First-principles data

Task: estimate the DD-PBE0 on HSE06 geometries result for C on O's site next to La on Hf's site in HfZrO4 in Pc (polar orthorhombic phase, Hf and Zr in alternate (001) planes, charge 0, spin 1/2, on the O site with 2 Hf and 2 Zr at a mean 2.19 Å, about C1 symmetry, nucleus: Zr with 6 O at 2.05 to 2.18 Å and 1 C at 2.59 Å, 2.59 Å from the atom with the most spin) (remark: this charge is never the stable one; the isotropic part lacks core polarization).
Answer: axial ⁹¹Zr hyperfine coupling b (A∥ = a + 2b) -8.86 MHz

Q: What does PBEsol on HSE06 geometries give for a defect pair of an O monovacancy and a Ga-for-Zr substitution in m-O2Zr (charge +2, spin 1/2, on the O site with 3 Zr at a mean 2.09 Å, about C1 symmetry, nucleus: Zr with 7 O at 2.04 to 2.28 Å, 4.7 Å from the atom with the most spin) (remark: the isotropic part lacks core polarization)?
A: The axial ⁹¹Zr hyperfine coupling b (A∥ = a + 2b) is -1.99 MHz.